Simulation summary

trigonal Ga₂NiPd₃La₂ [P3m1], neutral point defect Ni_Ga (next to 3 Ni and 3 Pd), 32-atom host supercell by DFT-PBEsol -> density of states within about 0.4 eV of the Fermi energy 0.574 states/eV per atom
ZnAg₂La₃, (110) film, slab thickness ca. 11 Å, Miller indices {110} referred to the underlying cubic lattice by DFT-PBEsol -> density of states within about 0.2 eV of the Fermi energy 1.082 states/eV per atom
orthorhombic AlZnZr₂ [Amm2] by DFT-PBEsol -> lowest zone-center optical phonon frequency (negative if imaginary) 117.5 1/cm
rhombohedral Hg₃CdSrBa [R3m] by DFT-r2SCAN -> density 8.975 g cm⁻³, mean nearest-neighbour distance 3.244 Å, lattice parameter a 6.374 Å, c-axis lattice parameter 14.81 Å, average distance between Hg and its 6 nearest neighbours 3.151 Å, average distance between Cd and its 6 nearest neighbours 3.079 Å
Ta3VW2 [P4/mmm], (110) surface, 4.5 Å film by PET-OMat-S (machine-learned potential) -> surface energy γ 2.53 J/m²
Hf6MnSn2 [P-62m], neutral Sn vacancy, 27-atom cell, from the pure elements by DFT-r2SCAN -> ΔEf 3.56 eV
tetragonal GaAg₂BaGe [P4/nmm], neutral point defect Vac_Ag (4-fold site), 30-atom host supercell by DFT-r2SCAN -> density of states within about 0.4 eV of the Fermi energy 0.526 states/eV per atom
tetragonal BiSn₄Au₃Ba₂ [P4̄m2] by DFT-HSE06 -> density of states within about 0.4 eV of the Fermi energy 0.314 states/eV per atom
cubic InCo₄O₈ [F4̄3m], point defect Ni_Co, 1 in every 8 substituted by DFT-r2SCAN -> density of states within about 0.4 eV of the Fermi energy 0.613 states/eV per atom, spin polarization around the Fermi energy -23.07 %, net spin magnetisation per cell 0.959 μB, maximum spin magnetic moment on a single atom 0.242 μB
tetragonal W₂TaTi [P4mm], neutral point defect Vac_Ti, 32-atom host supercell by DFT-PBEsol -> density of states within about 0.4 eV of the Fermi energy 1.011 states/eV per atom
trigonal BeSrAsH [P3m1] by DFT-PBEsol -> elastic constant C13 28.60 GPa, elastic constant C33 96.74 GPa, elastic constant C44 54.93 GPa, isotropic Poisson ratio (VRH) 0.176, isotropic aggregate VP 5.409 km/s, polycrystalline shear wave velocity 3.393 km/s
Ir3RhCo4 [R3m], (11-20) surface, 6.6 Å film by DFT (LDA) -> density of states within about 0.2 eV of the Fermi energy 1.441 states/eV per atom, spin polarization around the Fermi energy -26.50 %, maximum spin magnetic moment on a single atom 1.827 μB
Sc6GeSe2S3 [C2/m], Lu substituting for Sc (site 2 of 2), 1 in 18 by rev-vdW-DF2 (remark: doubtful: it includes the strain energy of another functional's geometry) -> ΔE_sub 0.11 eV
monoclinic barium dicarbide [C2/c], point defect Sr_Ba, 1 in every 8 substituted by DFT-PBEsol -> calculated max. energy gap near EF 2.072 eV, calculated HOMO-LUMO gap 2.072 eV
monoclinic VK₂Br₆ (001) surface [C2/m], 17.8 Å slab by r²SCAN+D3(BJ)-ATM -> electron affinity (EA) 5.52 eV
Sr6RhSb2 [P-62m], (10-10) surface, 22.5 Å film by r²SCAN+SOC -> E_vac − EF 2.39 eV
LiAuS2 [C2/m], P substituting for S, 12.5% P by DFT-PBEsol (remark: doubtful: the moment doesn't fit the electron count, so bands are partly filled on this k-mesh) -> net spin magnetisation per cell 0.593 μB, maximum spin magnetic moment on a single atom 0.140 μB
rhombohedral BiSc₂S [R3̄m], point defect Se_S, 1 in every 7 substituted by DFT-PBEsol -> density of states within about 0.4 eV of the Fermi energy 0.568 states/eV per atom
monoclinic Ge₂STe (010) surface [P2₁/m], 4.0 Å slab by HISS -> electron affinity (EA) 3.95 eV
trigonal Zr₃HfS₇Se [P3m1], point defect La_Zr (site 1 of 3), 1 in every 9 substituted by rev-vdW-DF2 (remark: doubtful: the moment doesn't fit the electron count, so bands are partly filled on this k-mesh) -> net spin magnetisation per cell 0.547 μB, maximum spin magnetic moment on a single atom 0.091 μB
zinc-blende AlP [F-43m], V substituting for Al, 1 in 27 by WC (remark: doubtful: it includes the strain energy of another functional's geometry) -> ΔE_sub 1.68 eV
BaMn2Al9 [P6/mmm], Sn substituting for Al (2-fold site), 3.7% Sn by PBEsol+DMFT -> largest long-lived d-shell local moment in the paramagnetic state 1.067 μB, largest instantaneous d-shell magnetic moment 2.089 μB
monoclinic Sn₂SrTe₃ (010) surface [C2/m], 13.7 Å slab by N12 -> surface energy γ 0.32 J/m²
tetragonal Zn₄VTi [P4/mmm] by DFT (LDA) -> density of states within about 0.2 eV of the Fermi energy 0.575 states/eV per atom
Mn5Si3-type Zr5Si3 [P63/mcm], Cd substituting for Zr (15-fold site), 1 in 20 by r²SCAN+SOC -> density of states within about 0.4 eV of the Fermi energy 0.499 states/eV per atom
trigonal Al₂In₄P₃As₃ [P3m1], neutral point defect P_Al (site 1 of 2), 48-atom host supercell by r²SCAN+rVV10 -> calculated HOMO-LUMO gap 0.000 eV
orthorhombic ZrZn₂Ge₂ (110) surface [Cmcm], 11.2 Å slab by r²SCAN+D3(BJ)-ATM -> density of states within about 0.2 eV of the Fermi energy 0.363 states/eV per atom
Zn3Ga5 [R-3m], neutral Zn vacancy, 32-atom cell by DFT-r2SCAN (remark: doubtful) -> density of states within about 0.4 eV of the Fermi energy 0.352 states/eV per atom
tetragonal NiCuTi₄ [P4/mmm] by DFT (LDA) -> density of states within about 0.4 eV of the Fermi energy 0.815 states/eV per atom
tetragonal Zn₄Cu₃Ag [P4/mmm], point defect Au_Cu (site 3 of 3), 1 in every 12 substituted by PET-OMAD-S (machine-learned potential) -> ΔE_sub -0.16 eV
Mg3Ir2RhIn3 [P-62m], neutral In vacancy, 27-atom cell by DFT-r2SCAN -> average outward relaxation of the first-neighbor shell around the defect -0.065 Å, maximum displacement of a host atom from its unrelaxed position 0.228 Å
alpha-cristobalite germanium oxide, point defect Sc_Ge, 1 in every 8 substituted by DFT-PBEsol (remark: doubtful: this method may have relaxed the cell to another structure than the given one) -> maximum spin magnetic moment on a single atom 0.195 μB